Simulation summary

- ordered K₃Ta₀.₅Nb₀.₅Se₈ (space group C2, No. 5), -1% (001) biaxial strain: PBE cell parameter a 13.29 Å, b 8.507 Å, c-axis lattice parameter 13.57 Å, calculated density 3.897 g/cm3, mean NN distance 2.647 Å, smallest first-neighbour distance of niobium 2.664 Å
- calcite-type ferric borate (space group R3̄c, No. 167), uniaxial [0001] strain of +1.6%, laterally clamped: PBEsol (remark: not the ground state) theoretical Eg 0.00 eV
- SnTe₈TiZr₂ (space group P2/m, No. 10): MACE-MPA-0 (machine-learned potential) E_form -0.65 eV per atom
- SnTe₄Zr, ultrathin sheet, +3.2% in-plane biaxial strain: PBEsol (remark: doubtful) D(E) averaged from about 0.2 eV below to about 0.2 eV above EF 0.356 states/eV per atom